Computed values

Mn<sub>3</sub>Ni<sub>2</sub>AgP<sub>3</sub> [Amm2], (001) biaxial strain, ε = -1.6% / DFT (LDA) / DOS near E<sub>F</sub> (about ±0.2 eV) 0.618 states/eV per atom / spin polarization P close to the Fermi level -38.85 % / maximum local spin moment 1.907 Bohr magnetons